Crystal & Space group & Functional & Average electron effective mass [m_e] \\
\hline
Pb2Ge3SeTe4 & Imm2 & LDA & 0.17 \\
NaLi$_2$P & Fm-3m, No. 225 & MS2 & 0.32 \\
Zn4TaNbN6 & C2 & r2SCAN & 0.73 \\
Mg4SSe2Te & P-4m2 & LDA & 0.20 \\